First-principles data

1. surface Zr vacancy on C49-ZrSi$_{2}$(001) with Si/Zr termination, unreconstructed surface: r2SCAN (remark: not checked against measurements; its lowest form is Si vacancy plus Si on Zr's site; a lower path may exist; a lower form of the defect may exist; may not be converged with the cell's size; this ideal face wouldn't be stable in equilibrium) magnitude of the saddle's imaginary frequency (along [100]) 2.7 THz